Calculated properties

[WC] chalcopyrite Ga0.5Al0.5N, (001) plane strained biaxially by -1.5%: theoretical lowest direct band-gap energy E_dir = 3.014 eV
[BLYP] Ti2Ru3Al (space group P4/mmm): theoretical bandgap = 0.0 eV
[HSE12s] Au4Ba2GaIn2Zn (space group C222, orthorhombic), +2% equibiaxial strain in (001), other strain components zero: average DOS within approximately ±0.2 eV of the Fermi level = 0.503 states/eV per atom, E_strain = 7.096 meV atom⁻¹, half-trace of the in-plane stress tensor (compression negative) = 2.078 GPa
[SCAN] VZn2Ga (space group P4/mmm): average DOS within approximately ±0.2 eV of the Fermi level = 0.289 states/eV per atom, average vF = 5.050 10⁵ m/s
[r2SCAN meta-GGA] ordered Rb0.5K1.5Se (space group P-4m2, tetragonal): volume = 39 Å^3/atom
[AM05] Co2Ga2Ge (space group P-3m1): average DOS within approximately ±0.2 eV of the Fermi level = 0.647 states/eV per atom
[HISS+SOC] CdSSeSn (space group P-6m2, hexagonal), cell parameters taken from CdPbSSe: theoretical lowest direct band-gap energy E_dir = 0.708 eV
[HSE06 hybrid DFT] LaMgNi2Ga2 (space group P-3m1): elastic stiffness coefficient c33 = 138.3 GPa, elastic stiffness coefficient c44 = 35.67 GPa, Poisson's ratio from the Hill-averaged bulk and shear moduli = 0.306, vL (polycrystal) = 4.595 km s⁻¹, transverse acoustic velocity vT in polycrystalline form = 2.429 km s⁻¹, θD from elastic constants = 307.6 K
[SCAN] CaLaS2 (space group R-3m, rhombohedral): average DOS within approximately ±0.2 eV of the Fermi level = 0.387 states/eV per atom, average vF = 5.621 10⁵ m/s
[DFT (PBEsol)] NbRu2Ta3W2 (space group Pmm2, orthorhombic): K0 = 266 GPa
[DFT (PBEsol)] AsSr4 (space group Pm-3m, cubic): K0 = 22 GPa
[PBEsol+DMFT] dreyerite (BiO4V), under uniaxial strain of +4.5% in the [001] direction, other dimensions fixed: maximum PM-phase persistent d-shell moment = 0.000 μ_B, maximum instantaneous local moment of a d shell = 1.481 μ_B
[r2SCAN meta-GGA] BiKO6Sn2 (space group P4mm, tetragonal): volume = 14 Å^3/atom
[HSE06 hybrid DFT] hexagonal GeO2, (0001) plane strained biaxially by +1.5%: theoretical bandgap = 5.4 eV [experimental value: unstrained GeO2 (hexagonal, quartz type, P3121): band gap = 6.6 eV]
[HSE06 hybrid DFT] CSi (space group Imm2, orthorhombic), P = 8 GPa: theoretical lowest direct band-gap energy E_dir = 2.474 eV [experimental value: CSi (cubic, F-43m) at ambient pressure: smallest direct gap = 6.0 eV (300 K)]
[DFT (PBEsol)] BaBS3 (space group P1): theoretical bandgap = 1.6 eV
[r2SCAN meta-GGA] As4BGaIn2 (space group P3m1, trigonal): density = 5.430 g/cc, average nearest-neighbor distance ⟨dNN⟩ = 2.389 Å, a = 4.001 Å, c = 13.45 Å, average distance from the In site to its 4 nearest neighbors = 2.572 Å
[r2SCAN meta-GGA] GeNi2Y (space group P63/mmc, hexagonal): average DOS within approximately ±0.2 eV of the Fermi level = 0.600 states/eV per atom
[r2SCAN+D3(BJ)-ATM] AgBr6Fr2Lu (space group Fm-3m, cubic), ε_[110] = +0.75%, uniaxial: volume = 35 Å^3/atom
[PET-OMAD-S (machine-learned potential)] Sb3Te2 (space group R-3m) (remark: doubtful: it relaxed to a cell whose proportions differ from the given one's by over 8%): K0 = 44 GPa
[optB86b-vdW] CdS5SeZn5 (space group P3m1, trigonal): theoretical lowest direct band-gap energy E_dir = 1.174 eV
[PET-OMAD-S (machine-learned potential)] C2SiTi (space group R3m, rhombohedral): elastic stiffness coefficient c44 = 35.55 GPa, Poisson's ratio from the Hill-averaged bulk and shear moduli = 0.329
[DFT-LDA] CN5Zr6 (space group P-3m1, trigonal), cell parameters taken from Ti6CN5: average DOS within approximately ±0.4 eV of the Fermi level = 0.239 states/eV per atom
[r2SCAN meta-GGA] AlGaIn2P3Sb (space group Cm, monoclinic): E_f = -0.4 eV atom⁻¹